First-principles data

According to LDA, CoMo$_2$ (Fm$\bar{3}$m, #225) has a density of electronic states g(E) within roughly 0.2 eV on either side of the Fermi level of 1.256 states/eV per atom and a Fermi-surface average of v$_F$ of 3.446 10⁵ m/s.

According to PBE, iridium oxide (P4$_2$/mnm, #136) (-4.5% biaxial strain in (001), no Poisson relaxation) has a density of electronic states g(E) within roughly 0.2 eV on either side of the Fermi level of 0.436 states/eV per atom, an E$_{strain}$ of 88.91 meV/atom and a mean biaxial stress (tension positive) of -31.70 GPa.

At the revPBE level, RuNi (P3m1) shows a density of electronic states g(E) within roughly 0.2 eV on either side of the Fermi level of 1.370 states/eV per atom.

At the r2SCAN level, WTiO$_4$ (I$\bar{4}$m2, #119) (-1.5% biaxial strain parallel to (001)) shows a density of electronic states g(E) within roughly 0.2 eV on either side of the Fermi level of 0.265 states/eV per atom, an E$_{strain}$ of 12.05 meV/atom and a mean biaxial stress (tension positive) of -12.35 GPa.